First-principles data

PBEsol+U run on CuAsO4 [I41md] (remark: doubtful: the gap is so narrow that the bands may be inverted) finished: electron effective mass = 1.16 electron masses
DFT-r2SCAN run on Bi4BrCa4Cl2IO8 [Cm] finished: electron effective mass = 0.71 electron masses
rVV10 run on Bi2Ge2S5 [P-3m1] finished: electron effective mass = 0.22 electron masses
DFT (LDA) run on Cd5S4Se [I-4] finished: electron effective mass = 0.07 electron masses
HISS run on I5In2Tl3 [C2/m] (remark: doubtful) finished: electron effective mass = 0.30 electron masses
DFT-r2SCAN run on Cd5Hg2Se2Te8Zn3 [Pm] finished: electron effective mass = 0.06 electron masses
DFT-HSE06 run on Fr2NaInF6 [Fm-3m] finished: electron effective mass = 0.45 electron masses
rVV10 run on Ge2STe [Pmc21], sheet, 1 layer finished: electron effective mass = 0.21 electron masses
TASK run on CaPSY [R3m] (remark: doubtful) finished: electron effective mass = 0.34 electron masses
HSE06+D3(BJ) run on CaF12Sb2 [C2] finished: electron effective mass = 0.81 electron masses
DFT-HSE06 run on BrSbSr2 [I41/amd] (remark: doubtful) finished: electron effective mass = 0.39 electron masses
HSE06+D3(BJ) run on CuSe2Cl [P21/c], sheet, 2 layers finished: electron effective mass = 1.33 electron masses
r2SCAN+rVV10 run on AsSe2 [C2/m] finished: electron effective mass = 0.25 electron masses
rev-vdW-DF2 run on H6Li2OS3 [Cm] finished: electron effective mass = 0.56 electron masses
r2SCAN+rVV10 run on Ga2SeTe [C2/m], sheet, 2L finished: electron effective mass = 0.25 electron masses
HSE06+D3 run on H2S2Sr [P-3m1] finished: electron effective mass = 0.62 electron masses
HISS+SOC run on Ga5AlP4As2 [Cm] (remark: doubtful) finished: electron effective mass = 0.32 electron masses
DFT-r2SCAN run on Al4As3InP2 [Cm] (remark: doubtful) finished: electron effective mass = 0.33 electron masses
DFT-r2SCAN run on S2TeZn3 [Cmc21] finished: electron effective mass = 0.16 electron masses
AM05 run on O6Pd2Zr [P-31m] finished: electron effective mass = 0.77 electron masses
TASK run on SbSe3Si [R-3] finished: electron effective mass = 0.25 electron masses
r2SCAN+SOC run on LiTl2GaF6 [P-3m1] finished: electron effective mass = 0.67 electron masses
HSE06+D3(BJ) run on PuBr3-type Br3Nd, sheet, 2L (remark: doubtful) finished: electron effective mass = 6.00 electron masses
r2SCAN+D4 run on CdMg2O5Zn2 [Imm2] finished: electron effective mass = 0.26 electron masses